Computed values

formula & space group & system & method & remark & average DOS within approximately ±0.4 eV of the Fermi level [states/eV per atom] \\
\hline
CaYSe2 & R-3m & - & PBEsol & - & 0.357 \\
cubic TaWCr2 & No. 225 & Cr-site Fe (Fe_Cr), 1 out of 16 & PBEsol & - & 0.613 \\
monoclinic Pb3CdSn2Te6 & No. 6 & neutral O in an interstitial position (O_i), cell size N_atoms = 24 & HSE06 & - & 0.290 \\
tetragonal Ca2RhPd3Ge4 & No. 115 & neutral Pd vacancy defect (Vac_Pd) (4-fold site), cell size N_atoms = 40 & MS2 & - & 0.446 \\
tetragonal Ta4NbW11 & No. 115 & W-site Hf (Hf_W) (site 2 of 7), doped with 9.09% hafnium & AM05 & - & 0.639 \\
orthorhombic TaPd2 & No. 71 & Ta-site Sb (Sb_Ta), 1 out of 9 & PBEsol & - & 0.604 \\
monoclinic La6CN2O3 & No. 12 & neutral La interstitial (La_i), cell size N_atoms = 36 & HSE12s & - & 0.260 \\
MgScNi4 & F-43m & - & MS1 & - & 0.744 \\
monoclinic Ti5V3C4 & No. 8 & neutral C vacancy defect (Va_C) (site 3 of 4), cell size N_atoms = 36 & PBEsol & - & 0.771 \\
trigonal Hf2TaS4Se2 & No. 164 & S-site Te (Te_S) (site 1 of 2), doped with 25% tellurium & r2SCAN+D3(BJ) & - & 0.329 \\
monoclinic MgY6Ru5 & No. 12 & Ru-site Ag (Ag_Ru) (site 3 of 3), 1 out of 10 & r2SCAN & - & 0.514 \\
orthorhombic Hf2V2SiGe & No. 63 & - & optB88-vdW & - & 0.594 \\
L21 NbRu2Al & - & Al-site Cd (Cd_Al), 1 out of 8 & HSE06 & - & 0.167 \\
Ni6CuIn5 & P-6m2 & Pd substituting for Ni, 1 in 18 & BEEF-vdW & - & 0.544 \\
rhombohedral SnGe3PbC5 & No. 160 & - & r2SCAN+rVV10 & - & 0.215 \\
monoclinic Sn3Si3CGe5 & No. 8 & - & r2SCAN-L & - & 0.044 \\
Nb5Si3 & Fmmm & Ir substituting for Nb (site 1 of 3), 1 in 20 & rMS-RPBEl & - & 0.456 \\
tetragonal Ir4InSe8 & No. 119 & - & r2SCAN+SOC & - & 0.443 \\
orthorhombic GeSi6C & No. 25 & - & HSE06 & - & 0.032 \\
FrTl2In & P21/m & neutral In vacancy, 32-atom cell & PBEsol & - & 0.511 \\
trigonal SrMgPt2Si2 & No. 164 & neutral Sr vacancy defect (Vac_Sr), cell size N_atoms = 54 & HSE06 & - & 0.327 \\
triclinic Cu2C3S3 & No. 2 & Cu-site Bi (Bi_Cu) (site 1 of 3), doped with 25% bismuth & HSE06 & - & 0.176 \\
rhombohedral BaPtPd2Ga4 & No. 166 & - & PBEsol & - & 0.384 \\
orthorhombic W2TiMoSe8 & No. 25 & neutral W interstitial (W_i), cell size N_atoms = 24 & HSE06 & doubtful: the cells may differ in a second way, such as a distortion that only some of them made, so their differences needn't come from the stated change & 0.234 \\
tetragonal GeSiC & No. 119 & - & optB86b-vdW & - & 0.139 \\
Sr8Sb5Te & I-4 & - & HSE06 & - & 0.491 \\
hexagonal Sc3As2Te & No. 194 & - & MS-PBEl & - & 0.285 \\
trigonal CoAu3Al6 & No. 156 & - & HSE06 & - & 0.179 \\
Nb3Se4 & P63/m & Si substituting for Nb, 1 in 12 & PBEsol & - & 0.444 \\
ZrNbTe4 & P-3m1 & - & optB88-vdW & - & 0.503 \\
hexagonal Zr2Ga & No. 194 & neutral Zr interstitial (Zr_i), cell size N_atoms = 36 & r2SCAN+SOC & - & 0.810 \\
CrB-type NiB & - & - & r2SCAN & - & 0.292 \\